gas-phase ion-pair formation e⁻ + ZrEtCl3 → ZrEtCl2⁺ + Cl⁻ + e⁻
functional: CCSD(T)//ωB97X-D3(BJ)
remark: not checked against measurements
thermochemical threshold energy at 0 K: 8.37 eV

amorphous HfO2 film surface carrying 6.7 fluorine atoms per nm², ligand transfer F* + SiCl4 → Cl* + SiFCl3, which hands Cl to a top Hf atom (originally bonded to 5 F and 1 O), lateral cell area of 1.19 nm²
functional: r2SCAN+rVV10
remark: one patch of a glass that a learned potential made; the surface is metastable, as it has a lower form
zero-point correction to the activation barrier (from the adsorbed state): 0.00 eV
zero-point correction to the transition-state energy (relative to the separated reactants): 0.02 eV
zero-point correction to the adsorption energy before reaction: 0.02 eV
zero-point correction to the reaction energy (from the separated reactants to the separated products): 0.01 eV

Nb5Ni4P4 [I4/m], r²SCAN geometry
functional: r2SCAN + SOC + Boltzmann transport with a constant mean free path
remark: not checked against measurements
transverse orbital magnetoresistance Δρ/ρ (averaged over three axes, with field times mean free path at 100 T nm): 2.4 %
transverse orbital magnetoresistance Δρ/ρ (averaged over three axes, with field times mean free path at 1000 T nm): 63 %
longitudinal orbital magnetoresistance Δρ/ρ (averaged over three axes, with field times mean free path at 100 T nm): 1.1 %
longitudinal orbital magnetoresistance Δρ/ρ (averaged over three axes, with field times mean free path at 1000 T nm): 23 %

the aqueous cleavage of the Si-N bond of SiH-NH at a corner of the cage Si4(NH)6, whose other corners bear H (a cluster model of silicon nitride) by F⁻, 3 further explicit waters, etchant at 1 mol/L, associative path
functional: r2SCAN-D4/SMD//B3LYP-D4
remark: this method missed its lab check; in ωB97M-V/SMD it lies below a neighboring minimum, so is no barrier from that side
Gibbs energy of the third transition state relative to the separated reactants (Si-N breaks, 25 °C): 22.0 kJ/mol

rhombohedral Sb2Te3, Ta atom occupying a Sb lattice site, under the most favourable growth conditions for the dopant, Δμ_Ta = -0.84 eV and Δμ_Sb = 0 eV relative to the elemental phases
functional: r2SCAN+rVV10 with HSE06 band edges
remark: an unsure finite-size correction; not checked against measurements
formation energy with Fermi level at valence band top (charge +2): 0.56 eV
formation energy with Fermi level at valence band top (charge +1): 0.86 eV
formation energy with Fermi level at valence band top (charge 0): 1.29 eV
formation energy with Fermi level in mid gap: 0.99 eV

reaction CCC* → C2* + C* on Si-terminated C54-TiSi2(111)
functional: RPBE//rev-vdW-DF2
remark: not checked against measurements; the surface itself rearranges
reaction energy (each species adsorbed separately): 0.08 eV

gaseous SnH3(vinyl), name: trihydrido(vinyl)tin
functional: ωB97M-V without VV10//ωB97X-D3(BJ)
dipole moment: 0.58 D

MgO [Fm-3m], fully relaxed (111)[1-10] shear deformation
functional: r2SCAN meta-GGA
volume change (at 1.4% shear strain): 0.0 %
volume change (at 3.5% shear strain): 0.2 %
volume change (at 7% shear strain): 0.6 %
volume change (at 10.5% shear strain): 1.4 %
volume change (at 14% shear strain): 2.5 %